Computed values

Crystal	Space group	Method	Remark	Result
SrLa2Ni3Ag3	P-62m	PET-OMat-S (machine-learned potential)	-	ΔHf -0.2 eV/atom
P4Se2S3	C2/c	r2SCAN+D3(BJ)	doubtful	imaginary refractive index (589 nm) 0.798
ordered Mg0.2Zn0.4Hg0.4Te	Cm	PBEsol	-	ΔHf -0.4 eV/atom
Fe2CoMn	P4/mmm	PBEsol	-	calculated Eg 0.0 eV
FeAcLiH6	P3m1	HSE06	-	volume 10 Å³/atom
Ti2Rh2Co2ZnAl	Imma	PBEsol	-	volume 13 Å³/atom
AtIBr2	Cmc21	SOGGA11-X	-	calculated lowest direct bandgap 2.977 eV
MgLaIrGe2	C2	HSE06	-	calculated Eg 0.0 eV